First-principles data

According to rev-vdW-DF2, the band of the rock of SiH3 bonded to Si (the lower in wavenumber of 2 such; one mode per cell) at the reacting site after the step Si2H6(g) → Si2H5* + H* (at the two atoms of one dimer (bare Si and bare C)) on clean Si(001)-2×1 (2.4 nm² cell) (remark: not checked against measurements; the product may have lower forms) has an IR intensity per cell with the field normal to the surface of 7.0 km/mol.